{"formula": "4H-SiC(0001), with one H on each top Si atom, after replacing 9.2 H per nm² by F", "case": "removal of one surface atom as SiF(g), 0.98 nm² surface cell", "xc": "rev-vdW-DF2//r²SCAN+rVV10", "remark": "not checked against measurements; a rebuilt layer, which a real surface needn't reach; an upper bound; on the hexagonally stacked one of this polytype's two terraces", "removal energy at the easiest site found, with any ligands taken from the surface [eV]": 9.26}
{"formula": "substrate-free 1L 2H-MoS₂ with one Hf adatom", "xc": "HSE06", "remark": "the same atoms are lower as another defect; such sites, shapes and spins missed their lab check", "Bader charge of Hf for the defect in charge state +1 [e]": 1.25, "net spin polarization N_↑ − N_↓ in the 0 charge state [Bohr magnetons]": 0.0, "minimum Hf–S distance for defect charge 0 [Å]": 2.36, "z(Hf) − z(outer atomic plane), charge state q = 0 [Å]": 0.50, "Bader charge of Hf for the defect in charge state 0 [e]": 1.72, "net spin polarization N_↑ − N_↓ in the -1 charge state [Bohr magnetons]": 1}
{"formula": "Sr-site-substituted SrTiO₃ in the perovskite structure (3 Ba per 4 f.u.)", "case": "lowest arrangement found, (001) film clamped to the lattice of LaNiO3, space group P4mm, pseudocubic axes a ≤ b, single domain at 0 K and fixed strain", "xc": "LDA", "remark": "the same calculation in r2SCAN+rVV10 missed its lab check; for one orientation of the dopants; the cell is polar, so this may be a frozen ferroelectric's response; omits the quantum motion that keeps real SrTiO3 non-polar", "out-of-plane dielectric constant between fields of ±1 MV/cm": 18.9, "field-induced polarization perpendicular to the film at 1 MV/cm, for the stiffer field polarity [μC cm⁻²]": 1.58, "dielectric energy storage density under 1 MV/cm perpendicular to the film for the stiffer field sign [J/cm³]": 0.79}
{"formula": "product complex of the gas-phase reaction MoCl5 + Si(OH)(NH2)3 → Mo(OSi(NH2)3)Cl4 + HCl", "case": "doublet; second reactant: a molecular model of a silanol on nitride; surface modeled: silicon nitride", "xc": "ωB97X-D3(BJ)", "r(H–Cl) for the bond made in the reaction [Å]": 1.30, "Mayer bond index of the H-Cl bond that the reaction creates": 0.92}